| formula | space group | system | theory | formation enthalpy [eV atom⁻¹] | expt. |
|---|---|---|---|---|---|
| MnFeP2 | Pmn21 | - | DFT (r2SCAN) | -0.5 | - |
| orthorhombic LaYPd2 | Amm2, No. 38 | - | DFT (PBEsol) | -0.8 | - |
| orthorhombic LaPtGa | Pnma, No. 62 | - | BEEF-vdW | -1.0 | - |
| tetragonal SrHgSnS4 | I-4, No. 82 | - | DFT (r2SCAN) | -1.0 | - |
| PuCo3 | C2/m | - | DFT (r2SCAN) | -0.1 | - |
| orthorhombic Eu2Ir2GaC | Immm, No. 71 | - | DFT (r2SCAN) | -0.6 | - |
| cubic Y2NiRh | Fm-3m, No. 225 | - | DFT (r2SCAN) | -0.6 | - |
| tetragonal CuZn | P4/nmm, No. 129 | - | DFT (r2SCAN) | -0.1 | CuZn (Pm-3m): formation enthalpy -24.1 kJ/mol, or -0.125 eV/atom (ordered) |
| cubic LaMg2 | Fd-3m, No. 227 | - | DFT (LDA) | -0.1 | - |
| W2O2Se5 | C2/c | - | r²SCAN+rVV10 | -0.7 | - |
| CaNbN2 | R-3m | - | DFT (PBE) | -1.2 | - |
| tetragonal Y2O2BrCl | P4mm, No. 99 | - | DFT (r2SCAN) | -3.3 | - |
| tetragonal NdCoGe3 | I4mm, No. 107 | - | DFT (r2SCAN) | -0.5 | - |
| monoclinic Er2ScNi2 | C2/m, No. 12 | no spin | DFT (r2SCAN) | -0.4 | - |
| hexagonal ScNi4Cu | P-6m2, No. 187 | - | DFT (r2SCAN) | -0.2 | - |
| BaBeSi | P63/mmc | - | DFT (PBE) | -0.2 | - |
| zircon DyVO4 | - | - | DFT (r2SCAN) | -3.3 | - |
| hexagonal BaAlSi | P63/mmc, No. 194 | - | DFT (PBE) | -0.4 | - |
| monoclinic double perovskite Sr2MnTeO6 | - | - | r²SCAN+U | -2.4 | - |
| monoclinic PbVO3Cl | P21/c, No. 14 | - | r²SCAN+rVV10 | -2.1 | - |
| tetragonal CaTc4Al8 | I4/mmm, No. 139 | - | DFT (r2SCAN) | -0.4 | - |
| triclinic CdBeAl2Se5 | P1, No. 1 | - | r²SCAN+rVV10 | -0.9 | - |
| cubic Ru2VSb | Fm-3m, No. 225 | - | DFT (r2SCAN) | -0.2 | - |
| NbO2F | Amm2 | - | r²SCAN+rVV10 | -3.0 | - |
| TlHfSe2 | P3m1 | - | r²SCAN+rVV10 | -1.1 | - |
| Cs2Zn3S4 | C222 | - | r²SCAN+rVV10 | -1.2 | - |
| monoclinic Rh3Si2Te4 | P21/c, No. 14 | - | r²SCAN+rVV10 | -0.5 | - |
| rhombohedral K2Mg(CO3)2 | R-3m, No. 166 | - | HSE06+D3 | -2.0 | - |
| trigonal Pb2(BO3)Br | P321, No. 150 | - | r²SCAN+rVV10 | -1.8 | - |
| rock-salt VH | Fm-3m | - | r²SCAN+rVV10 | -0.2 | - |
| Pd2Pt2Te | Cmcm | - | DFT (r2SCAN) | -0.1 | - |
| orthorhombic Na16W5Mo3O32 | Cmm2, No. 35 | - | DFT (r2SCAN) | -2.3 | - |